{"formula": "Cu2HgGe0.133Sn0.867S4", "sg": "I-42m", "case": "disordered solid solution", "xc": "HSE06", "computed bandgap [eV]": 0.74}